AgGaTeSe (space group I212121)
functional: HSE06
net moment: 0.00 μB/atom

BaAuSn intermetallic (space group Imm2)
functional: r2SCAN+rVV10
density: 8.74 g/cm³
energy above competing phases: -39 meV/atom
cohesive energy: 3.98 eV/atom
states at Fermi level: 0.27 per eV per atom

ordered PbSe0.5S0.5 (space group R-3m)
functional: AMSET without the carriers' screening of phonons (r2SCAN's bands fitted to HSE06's, with spin-orbit coupling)
share of polar phonons in the pure crystal's scattering of holes at 900 K: 97 %
ratio of the best axis's peak power factor with holes at 900 K by AMSET to the worst axis's at that doping: 1.0
peak power factor with holes at 900 K by AMSET along the best axis: 19.7 μW/(cm K²)
conductivity with 10¹⁹ holes per cm³ at 900 K by AMSET: 125 S/cm
mobility with 10¹⁹ holes per cm³ at 900 K by AMSET: 62 cm²/(V s)

lanthanum bismuth manganese oxide LaBiMn4O12 (space group P-31m), temperature: 300
functional: r2SCAN+U
remark: without scattering by spins
lattice thermal conductivity in its best direction at 300 K by the Boltzmann equation in r2SCAN+U: 9.99 W/(m K)
mean lattice thermal conductivity with one isotope of each element at 300 K by the Boltzmann equation in r2SCAN+U: 8.29 W/(m K)
lattice thermal conductivity along a at 300 K by the Boltzmann equation in r2SCAN+U: 9.99 W/(m K)
lattice thermal conductivity along b at 300 K by the Boltzmann equation in r2SCAN+U: 9.99 W/(m K)
lattice thermal conductivity along c at 300 K by the Boltzmann equation in r2SCAN+U: 4.86 W/(m K)

silver cadmium aluminum telluride AgCdAlTe3 (space group Cm)
functional: r2SCAN
energy of formation: -0.46 eV/atom

indium vanadium oxide In2V2O7 (space group Fd-3m), (210) surface
functional: r2SCAN
surface energy: 0.81 J/m2

BaSrZnP2 (space group Cmc21)
functional: r2SCAN+rVV10
density: 4.41 g/cm³
energy above competing phases: -5 meV/atom
cohesive energy: 3.71 eV/atom

Y4IrTe (space group Pnma)
functional: r2SCAN
energy of formation: -0.92 eV/atom

zinc thallium antimonide Zn2TlSb2 (space group I4cm), (110) surface
functional: r2SCAN
work function: 3.86 eV

MgFeO4 (space group Cmcm)
functional: r2SCAN
volume: 11.9 Å³/atom

MoRu3 intermetallic (space group P63/mmc)
functional: r2SCAN
energy of formation: -0.05 eV/atom

kyawthuite (BiSbO4) (space group C2/c)
functional: HSE06 with spin-orbit coupling
density-of-states mass of the n side's electrons: 1.28 mₑ
calculated excess of its least direct gap over that gap: 0.17 eV